First-principles data

crystal & symmetry & system & theory & remark & result \\
\hline
hafnium(IV) oxide & Pca2$_{1}$, No. 29 & substitutional magnesium on the hafnium site next to substitutional yttrium on the hafnium site, most stable configuration of each charge state & DD-r2SCAN & not checked against measurements & lowest principal value of the elastic dipole tensor for q = -1, E$_{F}$ = E$_{VBM}$ (positive = expansive) -0.2 eV; elastic dipole P$_{mid}$ (intermediate eigenvalue, positive for outward expansion of the crystal), charge -1, E$_{F}$ = VBM 15.1 eV; highest elastic dipole principal value for the defect with charge -1, Fermi level at the top of the valence band (expansion positive) 18.2 eV \\
an O vacancy near the interface of amorphous La2O3 on amorphous HfO2 & - & 4.1 Å into the amorphous HfO2 from interface 2, at a site bonded to 3 Hf, Fermi level at the VBM of amorphous La2O3, against O2 molecules & DFT-HSE06 & one site in one model; not checked against measurements & defect formation energy in charge state +1 3.26 eV; defect formation energy in charge state 0 6.41 eV; defect formation energy in charge state -1 10.66 eV; defect formation energy in charge state -2 14.83 eV \\
OH-terminated bixbyite In$_{2}$O$_{3}$(111) with a bridging OH density of 3.4 nm⁻² & - & N atom (in C8H25HfN4; bonded to 2 C and Hf, and to In of the surface) of reacted Hf(NMe2)4 (turned into C8H25HfN4 (with H from the slab, on In and O)), adsorption density 0.56 nm⁻² & PBEsol ΔSCF on r2SCAN+rVV10 geometries & not checked against measurements; other products may be lower & N 1s core-level shift with respect to N bound to 2 C and Hf in gas-phase Hf(NMe2)4 -0.87 eV \\
WSe$_{2}$ in the monolayer limit & - & one impact of a neutral 35 eV Ar atom, perpendicular impact, aimed 0.51 Å laterally from a surface Se at the very top and 1.48 Å from a W atom 1.7 Å beneath the top, 0 K slab & r2SCAN molecular dynamics & one trajectory, not a mean & max. Ar depth relative to the highest host atom (positive below, negative above) -1.09 Å; minimum projectile–Se distance along the trajectory 1.50 Å; minimum projectile–W distance along the trajectory 3.00 Å; maximum E$_{recoil}$ over all Se atoms of the slab 17.53 eV; maximum E$_{recoil}$ over all W atoms of the slab 8.32 eV \\
luzonite Ga$_{3}$AlAs$_{4}$ & P$\bar{4}$3m, No. 215 & substitutional vanadium on the aluminum site, ordered phase of the alloy, optimal growth conditions for incorporation, chemical potentials of -0.57 eV (V) and -0.49 eV (Al) relative to their elemental references & r2SCAN with HSE06 band edges & not converged with the cell's size; not checked against measurements & formation energy at the VBM for charge state +1 1.35 eV \\
reaction Co(cyclo[CCHCHCHCH])(Cp)* → Co(Cp)* + cyclo[CCHCHCHCH]* on Al/Co-terminated CoAl(110) & - & - & harmonic transition-state theory on r2SCAN+rVV10//rev-vdW-DF2 & the same calculation in rev-vdW-DF2 missed its lab check on barriers; the energy of spin polarization is rev-vdW-DF2's; an adsorbate's ring lies on the surface, and has nearly left its metal; the program warned about an electronic state; the slab's lower magnetic state isn't used & base-10 logarithm of the forward reaction rate constant in s⁻¹ at 200 °C 3.4; base-10 logarithm of the forward reaction rate constant in s⁻¹ at 300 °C 5.2; base-10 logarithm of the forward reaction rate constant in s⁻¹ at 400 °C 6.4 \\
Ru$_{2}$Al$_{3}$ & I4/mmm, No. 139 & suspended (110)-oriented film, 0.44 nm in thickness,, number of atomic layers N = 2 & RPBE on rescaled r2SCAN geometries & not checked against measurements & per-atom excess energy E$_{exc}$ vs. bulk (0 K) 0.767 eV per atom; excess energy per unit nominal surface area at 0 K 1.93 J m⁻² \\
α-cristobalite SiO2(101) with 4.9 single silanols per nm² & - & band of the Hf-O stretch of OH bonded to Hf (mixed with the bend of OH bonded to Hf; the 3rd highest in wavenumber of 3 such; 2 modes per cell) at the reacting site before the step Hf-O-H* + AlMe3 → Hf-O-AlMe2* + CH4 (earlier: HfCl4 binds at O-H and loses Cl as HCl, then H2O replaces the grafted group's Cl with OH, releasing HCl (three times)), 1.6 nm² cell & r2SCAN+rVV10 & such values missed their lab check in r2SCAN+rVV10 & harmonic vibrational frequency (intensity-weighted average) 546 cm^-1; harmonic wavenumber ν̃ of the deuterated analogue (D instead of H) 496 cm^-1 \\
regular Si–Si bond carrying 2 additional Cl atoms, near the SiO$_{2}$/Si(001) interface (structural model 2) & - & located in Si, interface 1 at a distance of 1.9 Å & TASK & one site in one model; one charge is only metastable; the defect moves or rebonds away from this site; its depth differs with its charge; the same calculation in HSE06 missed its lab check & ε(0/-2) − E$_{VBM}$, Si 1.13 eV; ε(-1/-2) − E$_{VBM}$, Si 1.32 eV \\
a-InGaZnO (In:Ga:Zn = 2:1:3) & - & O atom (bonded to 4 Zn; 3.69 Å from the defect) at interstitial H (charge -1; as a hydroxyl; nearest metals Zn at 2.5 Å, Zn at 2.6 Å, Zn at 2.6 Å, Ga at 2.7 Å and In at 2.7 Å) & DFT-r2SCAN & such values missed their lab check; a learned potential made the glass; it may ionize in a larger cell; metals trap two of the electrons, and in HSE06 such forms are almost never as stable as charge +1 & nuclear quadrupole coupling constant C_Q of ¹⁷O -2.23 MHz; electric-field-gradient (EFG) asymmetry η 0.31 \\
gaseous MoO2Cl2(SMe2) & - & name: dichloro(dimethyl sulfide)dioxomolybdenum & G0W0@ωB97X-D3(BJ)//ωB97X-D3(BJ) & not checked against measurements & ionization energy of occupied level 1, counted from the highest, degenerate levels grouped 10.3 eV; ionization energy of occupied level 2, counted from the highest, degenerate levels grouped 10.8 eV; ionization energy of occupied level 3, counted from the highest, degenerate levels grouped 11.2 eV; ionization energy of occupied level 4, counted from the highest, degenerate levels grouped 11.5 eV; ionization energy of occupied level 5, counted from the highest, degenerate levels grouped 11.6 eV; ionization energy of occupied level 6, counted from the highest, degenerate levels grouped 11.9 eV \\
SiC(CH3)(NCH3)2 adsorbed on Ni(111) & - & - & rev-vdW-DF2 & some starts fell apart, so it may be short-lived & net QTAIM charge on the adsorbate -0.18 e; adsorption-induced work function change at a coverage of one adsorbate per 0.85 nm² -1.43 eV; highest harmonic vibrational frequency of the adsorbate 3010 cm^-1 \\
a-InGaZnO (In:Ga:Zn = 2:3:1) & - & O atom (bonded to 2 Ga and 1 Zn; 2.91 Å from the defect) at an O vacancy with one H 2.5 Å away (charge -1; as H on metal; the missing O was bonded to 2 Ga and 1 Zn; the metals nearest to the vacant site are Ga at 1.4 Å, Zn at 1.6 Å, Ga at 2.9 Å, Ga at 3.4 Å and Zn at 3.4 Å) & DFT-r2SCAN & not checked against measurements; a learned potential made the glass; metals trap two of the electrons, and in HSE06 such forms are almost never as stable as charge +1; without the cell's charged background, about 0.2 eV higher per unit of positive charge; with the core hole its sign may differ & initial-state O 1s core-level binding energy shift relative to the O average in the defect-free film 0.42 eV; initial-state O 1s core-level shift (CLS) from the same atom's binding energy in the pristine structure -0.16 eV \\
amorphous In-Ga-Zn oxide (In:Ga:Zn = 1:3:6) & - & 12 O atoms (those within 4 Å of the defect) at interstitial H (charge -1; as H on metal; nearest metals In at 1.8 Å, Zn at 1.9 Å, Zn at 2.5 Å, Zn at 3.0 Å and Zn at 3.0 Å) & DFT-r2SCAN & not checked against measurements; a learned potential made the glass; usually not the lowest form at this charge; without the cell's charged background, about 0.2 eV higher per unit of positive charge & mean initial-state O 1s core-level shift (CLS) in binding energy vs. the same atoms without the defect -0.15 eV \\
wurtzite AlN & P63mc & C on N's site next to Ge on Al's site, charge -2, atom: Al with 3 N at 1.91 to 1.92 Å and 1 C at 1.92 Å, 1.9 Å from the defect & HSE06 ΔSCF on r2SCAN geometries & such values missed their lab check, which had only other elements & Al 2p core-electron binding energy shift (ΔCEBE) relative to the pristine lattice -1.39 eV \\
C-type yttrium sesquioxide & - & substitutional nitrogen on the oxygen site next to a hydrogen interstitial, charge +1, spin 1/2, about C1 symmetry, nucleus: O with 4 Y at 2.17 to 2.35 Å, 4.6 Å from the atom with the most spin & DD-PBE0 on HSE06 geometries & this charge is never the stable one & isotropic part of the ¹⁷O hyperfine tensor -2.34 MHz; anisotropic ¹⁷O hyperfine coupling constant b (A∥ = a + 2b) -1.94 MHz; ¹⁷O NQCC -0.77 MHz; integrated spin magnetization in the atom's Voronoi volume 0.011 electrons \\
a-Ga-Zn-O (cation ratio Ga:Zn = 2:1) & - & O atom (bonded to 2 Ga and 1 Zn; 3.97 Å from the defect) at interstitial H (charge +1; as a hydroxyl; nearest metals Ga at 2.3 Å, Ga at 2.4 Å, Ga at 2.6 Å, Ga at 3.3 Å and Ga at 3.3 Å) & LAK on r2SCAN geometries & such values missed their lab check; a learned potential made the glass & nuclear quadrupole coupling constant C_Q of ¹⁷O 4.41 MHz \\
V2N & P-31m & Ta migration by the interstitial mechanism & DFT-r2SCAN & - & Q$_{Bader}$(Ta), lowest-energy state 0.93 e; local magnetic moment on Ta in the most stable configuration 0 μ_B; defect-induced volume change upon relaxation, lowest-energy state 17.7 Å^3; shortest Ta–N interatomic distance in the most stable configuration 2.07 Å \\
clean hexagonal La$_{2}$O$_{3}$(0001) surface & - & reaction La* + Htfac(g) → La(tfac)* + H* (on O) (tfac = trifluoroacetylacetonate) at a top La atom (originally bonded to 6 O), 1.20 nm² surface cell & rev-vdW-DF2//r2SCAN+rVV10 & not checked against measurements & reaction energy for uptake of the ligand -1.75 eV \\
reaction HCOOH* → HCO* + OH* on Rh(111) precovered with 1.9 (MeCp) per nm² & - & surface cell area 1.57 nm² & harmonic transition-state theory on optB88-vdW//rev-vdW-DF2 & the same calculation in rev-vdW-DF2 missed its lab check on clean surfaces' barriers; any barrier to entering the layer is left out & base-10 logarithm of the reaction probability per incident gas molecule at 300 °C, if not blocked by the layer -1.2 \\
a-Ga-Zn-O (cation ratio Ga:Zn = 1:1) & - & O atom (neighbours Ga at 1.79 Å (which has 4 O), Zn at 1.96 Å (4 O), Zn at 1.99 Å (4 O)), melt-quench model no. 4, without defects, 1 eV smearing, energy calibration from the experimental ZnO peak position & r2SCAN with a full core hole & such values missed their lab check; a learned potential made the glass & oxygen K-edge XAS onset (0.25 Mb cross-section threshold) 531.99 eV; intensity-weighted mean energy of the O K-edge absorption (528–548 eV) 538.57 eV; location of the 1st of 4 maxima in the O K-edge absorption cross-section 534.7 eV; E$_{peak}$ (O K-edge XAS, 2nd of 4 peaks) 538.3 eV; position of the 3rd of 4 oxygen K-edge X-ray absorption peaks 544.0 eV; oxygen K-edge absorption peak energy (4th of 4 peaks) 546.4 eV \\
beta-trisilicon tetranitride & P6$_{3}$/m, No. 176 & substitutional magnesium on the silicon site next to an oxygen interstitial, charge -1, spin 1/2, about Cs symmetry, nucleus: N with 3 Si at 1.74 Å, 2.97 Å from the atom with the most spin & DFT-HSE06 & - & isotropic hyperfine parameter A$_{iso}$ of ¹⁴N 0.63 MHz; ¹⁴N anisotropic hyperfine constant b (A∥ = a + 2b) 0.95 MHz; e²Qq/h (¹⁴N) -2.44 MHz; EFG asymmetry (V$_{xx}$ − V$_{yy}$)/V$_{zz}$ 0.06; integrated spin magnetization in the atom's Voronoi volume 0.014 electrons; p-orbital spin population in the atom's PAW sphere 0.010 electrons \\
Si(110), with one F on each top Si atom & - & etch step (*Si)(*SiF)2SiF + Cl2(g) → (*Si)(*SiF)SiClF + *SiClF (Cl2 breaking the Si-Si chain bond), 1.25 nm² cell & rev-vdW-DF2//r2SCAN+rVV10 & not checked against measurements; other bonds change too & product energy relative to the separated reactants at the best site found -1.88 eV \\
monoclinic ZrO2 & P21/c & Ga on Zr's site next to La on Zr's site, charge -1, spin 1/2, about C1 symmetry, nucleus: Zr with 7 O at 2.02 to 2.34 Å, 2.14 Å from the atom with the most spin & PBEsol on HSE06 geometries & this charge is never the stable one; the isotropic part is numerically unsure by about 3 MHz; the isotropic part lacks core polarization & isotropic hyperfine parameter a for zirconium-91 4.04 MHz \\